{"compound": "Zn4Se2TeS", "space_group": "I-42m", "system": "neutral Se vacancy, 32-atom cell, from the pure elements", "method": "PET-OMat-S (machine-learned potential)", "formation energy [eV]": 3.22}
{"compound": "orthorhombic Au-Cu-Sn compound Au3Cu3Sn2", "space_group": "Amm2, orthorhombic", "system": "neutral H in an interstitial position (H_i), 32-atom simulation cell, with respect to the elemental phases", "method": "DFT (LDA)", "formation energy [eV]": 0.49}
{"compound": "NbWS4", "space_group": "P-6m2", "system": "neutral Nb vacancy, 24-atom cell, from the pure elements", "method": "DFT (LDA)", "remark": "doubtful: it includes the strain energy of another functional's geometry", "formation energy [eV]": 5.86}
{"compound": "monoclinic sodium indium tungsten oxide (NaInW2O8)", "space_group": "P2, monoclinic", "system": "neutral O vacancy defect (Vac_O) (site 4 of 4), 24-atom simulation cell, with respect to the elemental phases", "method": "DFT-r2SCAN", "formation energy [eV]": 5.45}